Calculated properties

At the DFT-PBEsol level, iridium on the rhodium site (IrRh) in CrRh$_{2}$Se$_{4}$ [P$\bar{1}$, No. 2] (substitution level 1/8) shows a mean density of states in a window of roughly ±0.4 eV centred on E$_{F}$ of 0.552 states/eV per atom, a total spin moment m$_{s}$ of the cell of 0.004 μB and a largest local magnetic moment (spin contribution) of 2.556 μB.